Calculated properties

formula & symmetry & case & theory & remark & result \\
\hline
one Sc interstitial in porous carbon-doped oxide (SiCOH) with a methyl-to-Si ratio of 2/3 & - & in the +1 charge state, mean over the most stable site of each cell & r²SCAN & the glass is a bond-switching model & Bader charge of Sc 2.04 e; net spin moment 0.0 μB \\
SiH2I2 adsorbed on Si-terminated NiSi2(111) precovered with 1.7 PF3 per nm² & - & 1.15 nm² cell & rev-vdW-DF2 & an adsorbed state may be short-lived & net Bader charge on the adsorbate 0.00 e; work function change on adsorption -0.03 eV; highest harmonic wavenumber of the adsorbate 2180 cm-1 \\
SiO$_2$-on-silicon system with (110) substrate orientation & - & O atom (bonded to 2 Si at 1.61 to 1.62 Å with an angle of 165°; 2.4 Å from the defect's centre; 3.0 Å into the amorphous SiO2 from the interface) at an O vacancy (charge 0; 0.9 Å into the amorphous SiO2 from the interface) in a stack & r2SCAN ΔSCF on HSE06 geometries & atoms' shifts narrowly missed their lab check; one small model of the interface & core-level O 1s binding-energy shift (relative to the mean line inside the amorphous SiO2 without the defect) -0.27 eV \\
InP & - & nearest-neighbor Be$_\text{In}$–Mg$_\text{In}$ pair, charge 0, Cs symmetry, local vibrational mode: the 4th highest of 11 found about its light atoms, mainly a stretch of P-Mg & r²SCAN & the defect has a further local mode, which wasn't calculated; further local modes may be missing & harmonic wavenumber 383 cm-1; harmonic wavenumber (²⁶Mg in place of ²⁴Mg at the defect's Mg) 377 cm-1 \\
perovskite SrZrO$_3$ with 1 Zr replaced by Mg and 2 Sr by La in a supercell of 8 formula units & - & lowest-energy configuration found, zero stress, space group P1, pseudocubic axes with a ≤ b ≤ c & r2SCAN+rVV10 & this method missed its lab check; the cell is polar, so this may be a frozen ferroelectric's response & soft-mode frequency along a 123 cm-1; soft-mode frequency along b 209 cm-1; soft-mode frequency along c 216 cm-1; soft-mode share of the ionic permittivity along a 0.11; soft-mode share of the ionic permittivity along b 0.07; soft-mode share of the ionic permittivity along c 0.09 \\
MoP & P$\bar{6}$m2, #187 & freestanding (11$\bar{2}$0) thin film (t = 1.13 nm), 7 atomic layers thick, top surface covered by an ordered chlorine overlayer at 5.6 atoms nm⁻², T = 300 K, current ∥ [1$\bar{1}$00] & RPBE on rescaled r2SCAN geometries & not checked against measurements; functionals differ widely on its moments; the adsorbed atoms are so close that they probably repel and overlap & ballistic conductance per width 4.20 G₀/nm; ballistic conductance per cross-sectional area 0.286 ×10¹⁵ S/m²; ratio to the bulk's ballistic conductance per area 0.479; ratio to the bulk's conductivity (at the same constant relaxation time) 0.157; share of the ballistic conductance in the majority spin channel 48 % \\
reaction MoH2(EtCp)2* + O* → MoH2(cyclo[C(CH2CH2)CHCHCHCH])(EtCp)* + OH* on Mo(110) precovered with 9.1 O per nm² & - & 1.75 nm² of surface per periodic cell & RPBE//rev-vdW-DF2 & the clean surface's cell may differ in width & energy of the transition state less that on the clean surface, both relative to the gas 2.64 eV \\
hydroxylated anatase TiO2(001), with 4.7 terminal OH per nm² & - & Cl atom (in ClHOTi; bonded to Ti) of the adsorbed product of the step (O)2TiCl2* + H2O → (O)2TiCl(OH)* + HCl (earlier: TiCl4 binds at O-H and loses Cl as HCl, then the grafted group loses Cl as HCl to another O-H), coverage 0.78 per nm² & PBEsol ΔSCF on r2SCAN+rVV10 geometries & its lab check passed, but had no case like this; the real surface's full reconstruction is left out; the product may have lower forms & core-level Cl 2p3/2 binding energy (from the vacuum level of the adsorbate-free surface, calibrated to one measured line) 204.20 eV \\
near-interface Ge dangling bond with two Si and one Ge back-bonds at SiO$_2$ on strain-relaxed Si$_{0.5}$Ge$_{0.5}$(001) & - & 0.9 Å into the Si0.5Ge0.5 from interface 1, total charge 0, reaction: Ge-H → H in one of that atom's back bonds & HISS & one path at one site in one model; the products have a lower arrangement; the same calculation in HSE06 missed its lab check & reverse barrier 0.22 eV; reaction energy (final less initial state) 1.59 eV \\
In-Zn-O in the amorphous phase (In:Zn at. ratio 1:2) & - & O atom (of those within 4 Å) whose 1s level changes most at an O vacancy holding one H (charge +1) & LAK ΔSCF on r2SCAN geometries & not checked against measurements; a learned potential made the glass; some sites include a lasting rearrangement of the glass & scatter (1σ) of the core-level O 1s binding-energy shift (over 21 sites) 0.29 eV \\
AbbA BccB stacking of GaSe-type In$_2$SSe (S-In-In-Se from the bottom) on GaSe-type In$_2$SSe (Se-In-In-S from the bottom) & - & stacking listed bottom to top, anions in uppercase & rev-vdW-DF2 with spin-orbit coupling & not checked against measurements & calculated band gap 1.11 eV \\
F-covered α-quartz SiO$_2$(0001) (9.7 F nm⁻²) with 2.8 HF nm⁻² adsorbed & - & simulation cell with a 1.44 nm² cross-section parallel to the surface & r2SCAN+rVV10 & a rebuilt layer, which a real surface needn't reach & highest occupied level of the slab's upper half (relative to vacuum) -9.20 eV; lowest unoccupied level of the slab's upper half (relative to vacuum) -2.08 eV \\
wurtzite BeO & P63mc & Li migration by the interstitial mechanism, path: the lowest for long-range travel within one plane, charge +1 & r²SCAN & not checked against measurements & migration barrier 1.38 eV; migration volume (positive if pressure raises the barrier) 3.7 Å³; slope of the migration barrier with tensile biaxial strain in the (001) plane 47 meV/%; slope of the migration barrier with tensile strain under uniaxial stress along [100] 18 meV/% \\
amorphous Ga2O3 & - & Ga atom (bonded to 4 O; 3.37 Å from the defect) at an O vacancy holding one H (charge -1; as H on metal; the missing O was bonded to 3 Ga; nearest metals Ga at 1.6 Å, Ga at 1.9 Å, Ga at 2.1 Å, Ga at 3.2 Å and Ga at 3.4 Å) & LAK on r2SCAN geometries & such values missed their lab check; a learned potential made the glass; metals trap two of the electrons; the sign means little, as η is near 1 & quadrupole coupling C_Q of ⁷¹Ga -11.8 MHz \\
perovskite KTaO3 & - & (111) film at 0% biaxial strain, space group Pm-3m, pseudocubic axes a ≤ b ≤ c & PBEsol on r2SCAN+rVV10 geometries & not checked against measurements & mean Born effective charge of O along a -3.30 e; mean Born effective charge of O along b -3.30 e; mean Born effective charge of O along c -3.30 e \\
amorphous In-Ga-Zn oxide (In:Ga:Zn = 2:1:3) & - & Ga atom (bonded to 5 O at 1.83 to 2.13 Å), defect-free, quenched sample 6 & HSE06 on r2SCAN geometries & such values missed their lab check; a learned potential made the glass & quadrupole coupling C_Q of ⁷¹Ga -23.3 MHz \\
interstitial H in amorphous In-Si-O with an In/Si atomic ratio of 5/1 & - & simulation cell of 155 atoms, sample ID 6 & HSE06 (relaxed in HSE06) + transition-state theory with r2SCAN prefactors & a learned potential made the glass; the activation energy is too high, to judge by measurements on In-Ga-Zn oxides & log10 of the defect's diffusivity in cm²/s (charge +1, at 100 °C) -22.7; log10 of the defect's diffusivity in cm²/s (charge +1, at 200 °C) -18.2; log10 of the defect's diffusivity in cm²/s (charge +1, at 300 °C) -15.3; log10 of the defect's diffusivity in cm²/s (charge +1, at 400 °C) -13.2 \\
breaking by HF$_2$⁻ in the presence of NH$_4$⁺, in water, of the Si-Si bond of an edge Si(OH)F-Si on a ten-atom silicon cage capped with H (a (100)-face cluster model of silicon) & - & explicit solvation by 3 extra waters, 1 molar etchant in preassociated form, associative channel & PBE0-D3(BJ)/SMD//B3LYP-D4 & this method missed its lab check; in ωB97M-V/SMD it lies below a neighboring minimum, so is no barrier from that side & Gibbs energy of the third transition state relative to the separated reactants (2 H transfers, 25 °C) 30.1 kJ/mol \\
Si & - & pair made of a substitutional Au dopant and a vanadium interstitial, spin state with total moment 2 μB for defect charge 0 and 3 μB for defect charge -1 & DD-r2SCAN & - & mass-weighted displacement ΔQ between the charge states (0/-1) 1.19 amu^½ Å; largest displacement of an atom between the charge states (0/-1) 0.09 Å \\
amorphous InGaZnO4 with 6.9 OH per nm² & - & C atom (in C8H19N2Ta; bonded to N and 3 C) of the adsorbed product of the step O-H* + O-Ta(NtBu)(NEt2)2* → (O)2Ta(NtBu)(NEt2)* + HNEt2 (earlier: Ta(NtBu)(NEt2)3 binds at O-H and loses NEt2 as HNEt2), coverage 0.86 per nm² & r2SCAN on r2SCAN+rVV10 geometries & one small patch, and a learned potential made the glass; the surface is metastable, as it has a lower form; the product may have lower forms & Bader charge of C (ground state) 0.48 e; Bader charge of C (with the core hole, counting its charge) -0.64 e; adsorbate's gain of Bader electrons with the core hole (which overstates the charge transfer) 0.16 \\
surface-hydroxylated α-Al$_2$O$_3$(0001) with bridge-bonded OH at an areal density of 15.3 nm⁻² & - & band of the C-C stretch of CH bonded to two C (mixed with the bend of CH bonded to two C; the 2nd highest in wavenumber of 3 such; one mode per cell) at the reacting site after the step O-H* + SiPh(OMe)3 → O-SiPh(OMe)2* + MeOH, cell covering 1.4 square nanometres & rev-vdW-DF2 & the product may have lower forms & mean length of the stretching bonds 1.405 Å \\
F-modified MgO(100) (O → 2 F, 2.8 per nm²), initially bare & - & recoil ejection of MgF4 from the surface, kick along the outward normal to the group MgF4 as a whole with ligands that it shared with its neighbours, which has 4 F-Mg bonds to the surface and whose Mg is outermost, 1.41 nm² cell at 0 K, one trajectory after a recoil of 17.76 eV & r2SCAN molecular dynamics & the fragment may still share charge with the slab where its flight was stopped & greatest force pulling the MgF4 back 5.50 eV/Å; rise of the MgF4 at the greatest force 0.600 Å; angle of its flight from the normal (as the MgF4 comes clear) 0 degrees; kinetic energy of its lateral motion (as the MgF4 comes clear) 0.00 eV; kinetic energy of its rotation and vibration (as the MgF4 comes clear) 0.16 eV; kinetic energy of the slab (as the MgF4 comes clear) 0.39 eV \\
tetragonal (P42/nmc) HfO2 with Mg on 3.12% of the cation sites and Nb on 6.25% of the cation sites & - & stress-free, one quasi-random Hf29Nb2MgO64 cell & HSE06 on r2SCAN+rVV10 geometries & not checked against measurements & calculated band gap (counting any defect levels) 4.95 eV \\
amorphous In-Ga oxide (In:Ga = 1:2) & - & Ga atom (bonded to 4 O; 3.84 Å from the defect) at an O vacancy with one H 3.4 Å away (charge +1; as H on metal; the missing O was bonded to 1 In and 3 Ga; the metals nearest to the vacant site are Ga at 1.8 Å, Ga at 2.0 Å, Ga at 2.2 Å, In at 2.7 Å and Ga at 3.3 Å) & HSE06 on r2SCAN geometries & such values missed their lab check; a learned potential made the glass & quadrupole coupling C_Q of ⁷¹Ga 21.0 MHz \\